interstitial H near the interface of SiO2 on Si(001) (model 2), 5.3 Å into the amorphous SiO2 from interface 1, bonded to 1 O at charge +1, bonded to 1 Si at charge -1
functional: HISS
remark: one site in one model; a metastable level in HSE06; its depth differs with its charge; the same calculation in HSE06 missed its lab check
0/-1 trap level above the silicon valence band edge: 0.74 eV